Calculations on Ca₂BaSeO₆ (R3̄) (+2% biaxial strain in the (0001) plane, other dimensions held) with r²SCAN (remark: without LO-TO splitting) yield an ω_max(Γ) of 656 cm-1. Calculations on Zn₃CdRh₂ (Cmmm) with r²SCAN (remark: without LO-TO splitting) yield an ω_max(Γ) of 217 cm-1. With r²SCAN, we obtain for chi-Co₃W (-1% uniaxial strain along [0001]) (remark: without LO-TO splitting) an ω_max(Γ) of 293 cm-1. Calculations on HgLiCsF₆ (P312) with HSE06 (remark: without LO-TO splitting) yield an ω_max(Γ) of 465 cm-1.